lone gold atom on a free-standing one-layer h-BN membrane with a 21.8° pentagon/heptagon tilt grain boundary of the N-N bonded type, at its adsorption site for approach from above, sheet supercell of 96 atoms by HSE06+rVV10 on r2SCAN+rVV10 geometries (remark: the cell has a second, opposite boundary) → HOMO energy relative to the vacuum level on the atom's side -5.30 eV, LUMO energy relative to the vacuum level on the atom's side -3.44 eV
one Ni atom on free-standing pristine monolayer 1H-WS2, where it lands, in a periodic sheet of 81 atoms by HSE06+rVV10 on r2SCAN+rVV10 geometries → HOMO energy relative to the vacuum level on the atom's side -5.93 eV, LUMO energy relative to the vacuum level on the atom's side -3.70 eV